DFT results

Cd₂As₃P (space group C2) by HSE06 (remark: doubtful: it includes the strain energy of another functional's geometry) → energy of mixing from CdAs2 and CdP2 in the I4122 structure 12.03 meV/atom
Cd4AsP7 (space group P2) by AM05 → energy of mixing from CdAs2 and CdP2 in the I4122 structure 7.146 meV/atom